Computed values

Formula & Symmetry & System & Method & Remark & Frequency at which the cumulative κ$_L$ reaches 50% of its total [THz] & Phonon mean free path Λ corresponding to a normalized cumulative thermal conductivity of 50% [nm] \\
\hline
diamond (C) & - & substitutional Se, +2 charge state, 1 × 10²⁰ defects per cm³, at 300 K within the relaxation time approximation, excluding scattering by free carriers & PBEsol (partly with r2SCAN force constants) + T-matrix and Boltzmann transport & the same calculation in r2SCAN missed its lab check on dopants that give free carriers; from a small supercell, whose images affect the defect strongly & 11 & 180 \\
zinc-blende GeSi & F$\bar{4}$3m & Bi-for-Ge substitution, ordered cell, defect charge +1, defect density 1e20 cm⁻³, relaxation time approximation at 300 K, scattering by free carriers not included & PBEsol (partly with r2SCAN force constants) + T-matrix and Boltzmann transport & the same calculation in r2SCAN missed its lab check on dopants that give free carriers; the real, disordered material conducts heat much less well & 1.4 & 180 \\
3C-GaP & - & Ge-for-Ga substitution, +1 charge state, 1 × 10²⁰ defects per cm³, at 300 K within the relaxation time approximation, excluding scattering by free carriers & PBEsol (partly with r2SCAN force constants) + T-matrix and Boltzmann transport & the same calculation in r2SCAN missed its lab check on dopants that give free carriers; the defect's scattering is probably a little low & 1.9 & 740 \\
3C-SiC & F-43m & Ag on Si's site, neutral, 3 unpaired electrons, 1e20 defects/cm³, 300 K, relaxation-time approximation & HSE06 (partly with r2SCAN force constants) + T-matrix and Boltzmann transport & the same calculation in r2SCAN missed its lab check; leaves out scattering by the defect's spin or reorientation; may not be converged in the phonon mesh; from a small supercell, whose images affect the defect strongly & 2.8 & 340 \\
zinc-blende InP & F$\bar{4}$3m & N-for-P substitution, defect charge q = 0, n$_{def}$ = 1 × 10^20 cm^-3, T = 300 K, RTA solution & r2SCAN + T-matrix and Boltzmann transport & this method missed its lab check & 1.3 & 590 \\
bixbyite In$_2$O$_3$ & Ia$\bar{3}$ & B-for-In substitution, C2-symmetric In site, neutral, B relaxed off the site, like an interstitial beside a vacancy, 1e20 defects/cm³, 300 K, relaxation-time approximation & HSE06 (partly with r2SCAN force constants) + T-matrix and Boltzmann transport & the same calculation in r2SCAN missed its lab check & 1.2 & 160 \\
Si-I & - & substitutional Bi, +1 charge state, 1 × 10²⁰ defects per cm³, at 300 K within the relaxation time approximation, excluding scattering by free carriers & r2SCAN + T-matrix and Boltzmann transport & this method missed its lab check on dopants that give free carriers & 3.9 & 72 \\
ZnInGaO4 & R3m & Mg on Ga's site, ordered model, charge -1, no free-carrier scattering, 1e20 defects/cm³, 300 K, relaxation-time approximation & r2SCAN + T-matrix and Boltzmann transport & this method missed its lab check on dopants that give free carriers; the defect's scattering is probably a little low; the real, disordered material conducts heat much less well & 1.7 & 190 \\
MgO (magnesium oxide) & Fm$\bar{3}$m & Sb-for-Mg substitution, +1 charge state, 1 × 10²⁰ defects per cm³, at 300 K within the relaxation time approximation, excluding scattering by free carriers & HSE06 (partly with r2SCAN force constants) + T-matrix and Boltzmann transport & the same calculation in r2SCAN missed its lab check on dopants that give free carriers; the defect's scattering is probably a little low & 6.1 & 23 \\
w-AlN & - & Sb-for-Al substitution, +2 charge state, 1 × 10²⁰ defects per cm³, at 300 K within the relaxation time approximation, excluding scattering by free carriers & r2SCAN + T-matrix and Boltzmann transport & this method missed its lab check on dopants that give free carriers; the defect's scattering is probably a little low & 5.5 & 91 \\
hexagonal GaN & - & W-for-Ga substitution, +3 charge state, 1 × 10²⁰ defects per cm³, at 300 K within the relaxation time approximation, excluding scattering by free carriers & r2SCAN + T-matrix and Boltzmann transport & this method missed its lab check on dopants that give free carriers; the defect's scattering is probably a little low & 1.7 & 1100 \\
alpha-Ga2O3 & R-3c & Hf on Ga's site, charge +1, no free-carrier scattering, 1e20 defects/cm³, 300 K, relaxation-time approximation & r2SCAN + T-matrix and Boltzmann transport & this method missed its lab check on dopants that give free carriers; the defect's scattering is probably a little low & 2.4 & 57 \\
zinc-blende BN & - & Ni interstitial defect, within the relaxation time approximation at 300 K, 1 × 10^20 defects per cm^3, each with charge +2 and 2 unpaired electrons, no scattering by free carriers & r2SCAN + T-matrix and Boltzmann transport & this method missed its lab check on dopants that give free carriers; the defect's scattering is probably a little low; leaves out scattering by the defect's spin or reorientation; rough, as a distortion around the defect is nearly unstable & 7.3 & 110 \\
cubic BP & - & Ta-for-B substitution, q = +2, Ta relaxed off-site, no electron–phonon scattering, defect density 1e20 cm⁻³, T = 300 K, relaxation time approximation & PBEsol (partly with r2SCAN force constants) + T-matrix and Boltzmann transport & the same calculation in r2SCAN missed its lab check on dopants that give free carriers; from a small supercell, whose images affect the defect strongly & 5.6 & 60 \\
corundum (Al$_2$O$_3$) & - & Si-for-Al substitution, +1 charge state, 1 × 10²⁰ defects per cm³, at 300 K within the relaxation time approximation, excluding scattering by free carriers & HSE06 (partly with r2SCAN force constants) + T-matrix and Boltzmann transport & the same calculation in r2SCAN missed its lab check on dopants that give free carriers; the defect's scattering is probably a little low & 4.8 & 53 \\
wurtzite BeO & P63mc & vacancy on O's site, neutral, 1e20 defects/cm³, 300 K, relaxation-time approximation & r2SCAN + T-matrix and Boltzmann transport & this method missed its lab check; a lower structure may have been missed; this charge state may not be the stable one & 8.3 & 58 \\